Cd2ZnS2Se (P3m1, #156), (11-20) surface plane, 4.1 Å thick film by PBE0@PBE => theoretical bandgap 3.9 eV
YScIn2N4 (Pmm2, #25) by WC => m_e* 0.20 m_0
Li2FeNiO4 (I-4m2, #119) by PET-OMat-S (machine-learned potential) => VRH shear modulus G 71.28 GPa, Young's modulus (Voigt–Reuss–Hill average) 177.8 GPa, elastic tensor component C11 221.4 GPa, elastic tensor component C12 80.20 GPa, elastic tensor component C13 87.23 GPa, elastic tensor component C33 133.4 GPa
GeBiSbTe4 (R3m, #160), point defect Sb_Bi^0, 28-atom simulation cell by rev-vdW-DF2 => mean radial displacement of the defect's first coordination shell (positive outward) -0.043 Å, maximum host-atom displacement 0.100 Å